DFT results

With SOGGA11, we obtain for HfRuCu4 intermetallic (F-43m) a cell volume per atom of 14.2 Å³/atom.